Calculated properties

## [Zn(C₂H₇NO)(H₂O)₄]²⁺(aq), octahedral, singlet, ligand bound by 1 alcohol OH and 1 amine N, protonated at coordinated alcohol O; ligand, in any protonation state: ethanolamine
ωB97M-V/SMD//B3LYP-D4 with no outer waters results
Wiberg bond order from Zn to the ligand's amine N: 0.17
Wiberg bond order from Zn to the ligand's alcohol OH: 0.09
lowest Wiberg bond order from Zn to water: 0.10
highest Wiberg bond order from Zn to water: 0.12